Simulation summary

- bare Cu(111), surface Cu atom (bonded to 9 Cu, and to O of the adsorbate; 0.1 Å above the adsorbate-free surface's top heavy atom; one of 3 alike) beside intact adsorbed Ti(OiPr)4, coverage 0.67 per nm²: r²SCAN ΔSCF on r²SCAN+rVV10 geometries (remark: its lab check passed, but had no case like this) Cu 2p3/2 BE (vs. EF, one-point calibration to experiment) 932.55 eV, Cu 2p3/2 BE shift from the substrate signal -0.25 eV, initial-state contribution to the Cu 2p3/2 core-level shift relative to the substrate peak -0.32 eV, Cu 2p3/2 XPS shift due to final-state effects, measured from the substrate's own peak 0.07 eV